a slab model of the orthorhombic Pbcn HfO2 (010) surface (free-standing, 6 cation layers) (reference cell for hkl: 4.9 × 5.7 × 5.2 Å, adsorbate loading per face: 1 H2O per 25 Å²) was studied in r2SCAN on r2SCAN+rVV10 geometries (remark: not checked against measurements; it may have no barrier to the lower form; sensitive to the arrangement of H; only metastable), where its magnitude of the vacuum-level offset between the two faces equals 0.00 eV.

Within LC-ωPBE-D3(BJ)/SMD//B3LYP-D4, the rupture of the Si–N linkage of Si(OH)F2-NHSiH3, a molecular model of silicon nitride, by HF together with HCl in aqueous medium (3 additional explicit water molecules, 1 M preassociated etchant, associative pathway) (remark: this method missed its lab check; no saddle was found, so a constrained structure stands in for it) is found to have a Gibbs free energy change ΔG on going from the separated reactants to the second TS (Si–N scission) at 25 °C of 0.1 kJ mol⁻¹.

Within ωB97X-D3(BJ), the gas-phase oxidative addition of SiH2Cl2 to Ir(Me-amd)(CO)2, giving Ir(Me-amd)(SiH2Cl)Cl(CO)2 (Me-amd: N,N'-dimethylacetamidinate) is found to have a singlet TS entropy relative to isolated reactants (T = 298 K, p = 1 bar) of -192.7 J/(mol K) and a ZPE contribution to ΔH‡ relative to the separated reactants on the singlet surface of 3.3 kJ mol⁻¹.

Within r2SCAN+rVV10, polar orthorhombic (Pca21) ZrO2 with La on 6.25% of the cation sites, compensating vacancies on 1.56% of the O sites and uncompensated vacancies on 3.12% of the O sites (stress-free, one quasi-random Zr30La2O61 cell, uniform polarization reversal through the tetragonal structure) (remark: not checked against measurements; the tetragonal structure is distorted; the reversed state isn't stable) is found to have a barrier toward the tetragonal phase of 13.1 meV per formula unit.

a 4-atom W cluster on graphene (lowest flat-lying form) was studied in r2SCAN+rVV10, where its shortest W-W distance in the cluster equals 2.34 Å, its shortest interatomic distance to C in the surface equals 2.21 Å, its q_B(cluster) equals 1.46 e, its Hirshfeld net spin population N↑ − N↓ of the cluster equals 0.3 μB and its adhesion energy from a single-point free-cluster reference at the supported geometry (positive if bound) equals 1.96 eV.

Within r2SCAN+rVV10, the reaction Ga-O + HCl → Ga-Cl + H-O of one molecule with one Ga-O bond in glassy Ga2O3 (for one representative 1.85 Å Ga–O bond, attacked Ga coordinated by 4 O, leaving O by 3 Ga, at 113° and 130° to the breaking bond) (remark: this method missed its lab check on reaction energies; a learned potential made the glass; other bonds change too; the search is unsure in glasses with a metal; the molecule falls apart with no barrier; the attacked bond doesn't fully break; includes a lasting rearrangement of the glass) is found to have a Δ_rG at 25 °C and gas partial pressures of 1 bar each of 0.90 eV, a Δ_rG at 400 °C and gas partial pressures of 1 bar each of 1.51 eV and a Δ_rG at 900 °C and gas partial pressures of 1 bar each of 2.32 eV.

Within DFT-r2SCAN, Al substituting for Mo at the coincidence interface of tetragonal MoSi2(110) with TiN(001) (1.06 nm² of interface per solute atom, surface cell ratio 6:12, relative rotation 1.7°, residual TiN strain 2.7% / -3.8%) (remark: not checked against measurements; an idealized interface, with no sites tried inside the TiN; a lower, rearranged form isn't counted) is found to have a solute energy on the TiN fracture surface minus that on a substitutional site in bulk MoSi2 of -1.08 eV.

C on N's site next to a vacancy of N in Si2N2O [Cmc21] (in its lowest form at each charge) was studied in DD-r2SCAN (remark: the pair may not be bound; not checked against measurements), where its (2-/-) thermodynamic transition level above the valence band edge equals 5.55 eV, its pressure coefficient of the (-1/-2) transition level relative to the valence band maximum equals 32 meV/GPa and its pressure dependence of the (-1/-2) level depth below E_C, d(E_C − E_T)/dP equals 31 meV/GPa.

Within HSE06+D3(BJ) + transition-state theory with a kT/h prefactor, an O vacancy near the a-Al2O3/monolayer-WSe2 interface (1.7 Å into the amorphous Al2O3 from interface 1, total charge 0, reaction: the O vacancy + H2 → 2 H on its cations) (remark: one path at one site in one model; an end point may not be fully relaxed; may include a change elsewhere in the stack; not checked against measurements) is found to have a log10 of the ZPE-corrected forward rate constant in s⁻¹ at 125 °C of 0.5, a log10 of the ZPE-corrected forward rate constant in s⁻¹ at 400 °C of 5.8, a decadic logarithm of the ZPVE-corrected rate constant of the reverse reaction in s⁻¹ at 125 °C of -8.1 and a decadic logarithm of the ZPVE-corrected rate constant of the reverse reaction in s⁻¹ at 400 °C of 0.7.

W migration by the vacancy mechanism in RhAl [Pm-3m] (on Rh's site, paired with a vacancy of Rh) was studied in RPBE on r2SCAN geometries (remark: not checked against measurements; activation energies built on it missed their lab check), where its migration barrier in all three dimensions equals 3.46 eV and its E_saddle,max (solute hops) − E_min (solute–vacancy pair) equals 3.46 eV.

Br on the Se site (Br_{Se}) in ordered Mg0.125Zn0.875Se [F-43m] (ordered alloy, 16e site, 3 Zn + 1 Mg neighbours at a mean 2.47 Å) was studied in DFT-HSE06, where its closest bromine–magnesium distance, charge state +1 equals 2.59 Å and its Δr(Br) from the lattice site, q = +1 equals 0.02 Å.

incoming C atom adsorbed on Mo(110) with 10.7 F per nm² already on the surface (1.12 nm² of surface per periodic cell) was studied in optB88-vdW//rev-vdW-DF2 (remark: the same calculation in rev-vdW-DF2 missed its lab check on clean surfaces; the layer has a lower arrangement that the search missed), where its formation energy referenced to gas-phase CH4 and H2 equals 1.09 eV and its ΔΔE_ads vs. clean surface (positive = weaker binding) equals 0.17 eV.